DFT results

V2ZnN [R-3m] | r2SCAN | N(E) within ~0.2 eV of EF 0.585 states/eV per atom | average electron speed at the Fermi level 3.260 10⁵ m/s
Ag2BrCl3 [Pm], 2D form, 3 layers | r2SCAN+D3(BJ) | N(E) within ~0.2 eV of EF 0.832 states/eV per atom
Ni6In2N [Fm-3m], Sn dopant on an In site (Sn_In), 1 in 8 | PBEsol | energy of substitution -0.10 eV
CdHg4Se4Te [I-4m2] | SCAN+rVV10 (remark: doubtful: it includes the strain energy of another functional's geometry) | E_f -0.25 eV per atom
HfTi2Al4 [I4/mmm] | rev-vdW-DF2 | N(E) within ~0.4 eV of EF 0.742 states/eV per atom
WPd8 [I4/mmm], (100) surface, 8.2 Å film | SG4 | N(E) within ~0.2 eV of EF 1.129 states/eV per atom
BaSr2S3 [Immm], Cl dopant on a S site (Cl_S) (site 1 of 2), 1 in 15 | r2SCAN+rVV10 | energy of substitution 0.54 eV
Ti4V2PdAu [Pm] | HSE06 | computed band gap Eg 0.00 eV
La2NiGa10 [I4/mmm] | r2SCAN | unit-cell parameter a 4.344 Å | c 26.09 Å | mass per unit volume 6.975 g/cm³ | average nearest-neighbor distance ⟨dNN⟩ 2.612 Å | shortest nearest-neighbor distance 2.441 Å; vs observed: a = 4.292, c = 26.41 Å (Ce2NiGa10 type)
Mg2PdO4 [Cmmm], Pt dopant on a Pd site (Pt_Pd), 1 in 4 | LDA (remark: doubtful: it includes the strain energy of another functional's geometry) | energy of substitution -0.33 eV
Ba2Cu3BiO6 [P4/mmm], neutral Cu vacancy defect (Vac_Cu) (10-fold site), 48-atom cell | PBEsol | N(E) within ~0.4 eV of EF 0.519 states/eV per atom
SrCaAu2Zn2(11-20) [P-3m1], 6.8 Å film | BEEF-vdW (remark: doubtful: it includes the strain energy of another functional's geometry) | γ_surf 0.76 J/m²
Ru2Ir3Co2(001) [C2/m], 15.6 Å film | PBEsol | magnetic moment per atom 0.41 Bohr magnetons per atom
InSbSnS(11-20) [R3m], 7.1 Å film | HLE16 | IP 5.59 eV
Hf2Mo2C3Si [P3m1] | LDA (remark: doubtful: it includes the strain energy of another functional's geometry) | E_f -0.52 eV per atom
ScSeS [C2/m], (001) surface, 15.1 Å film | PBEsol | IP 5.04 eV